{"formula": "Mn5Fe2Ni3", "sg": "P4/mmm", "xc": "PBEsol", "volume [Å³ per atom]": 11}